1. orthorhombic iron nickel thallium telluride FeNiTlTe2 (F222, No. 22): GGA-PBEsol near-Fermi-level density of states (DOS, window half-width ≈ 0.4 eV) 0.864 states/eV per atom, spin polarization around the Fermi energy -20.31 %, highest spin magnetic moment among all atomic sites 2.197 Bohr magnetons
2. tetragonal LaSbTe (P4/nmm, No. 129), neutral vacancy on the La sublattice (V_La), calculated in a cell of 24 atoms: GGA-PBE (remark: doubtful) near-Fermi-level density of states (DOS, window half-width ≈ 0.4 eV) 0.524 states/eV per atom
3. β-Sn (I41/amd): GGA-PBEsol near-Fermi-level density of states (DOS, window half-width ≈ 0.4 eV) 0.510 states/eV per atom
4. Laves phase CsBi2 (Fd-3m, No. 227), neutral vacancy on the Cs sublattice (V_Cs), calculated in a cell of 24 atoms: r2SCAN+D3(BJ) (remark: doubtful) near-Fermi-level density of states (DOS, window half-width ≈ 0.4 eV) 0.361 states/eV per atom
5. hexagonal Y-Fe-Cu compound Y3FeCu (P63/m, No. 176): MS2 near-Fermi-level density of states (DOS, window half-width ≈ 0.4 eV) 1.135 states/eV per atom, spin polarization around the Fermi energy -17.37 %, highest spin magnetic moment among all atomic sites 1.927 Bohr magnetons
6. orthorhombic Pt10Tl2AsP (Pmmm, No. 47), neutral interstitial Pt (Pt_i), calculated in a cell of 28 atoms: LDA near-Fermi-level density of states (DOS, window half-width ≈ 0.4 eV) 0.359 states/eV per atom
7. orthorhombic Ti-Ga-Al compound Ti4GaAl3 (Pmmm, No. 47): r²SCAN near-Fermi-level density of states (DOS, window half-width ≈ 0.4 eV) 0.753 states/eV per atom
8. rhombohedral Si3C (R-3m, No. 166), neutral vacancy on the Si sublattice (V_Si) (next to 3 C), calculated in a cell of 32 atoms: GGA-PBEsol near-Fermi-level density of states (DOS, window half-width ≈ 0.4 eV) 0.263 states/eV per atom